Simulation summary

amorphous Ga-Zn oxide (Ga:Zn = 5:1), Ga atom (bonded to 5 O at 1.89 to 2.01 Å), defect-free, quenched sample 4
functional: HSE06 on r2SCAN geometries
remark: such values missed their lab check; a learned potential made the glass
nuclear quadrupole coupling constant C_Q of ⁷¹Ga: -17.3 MHz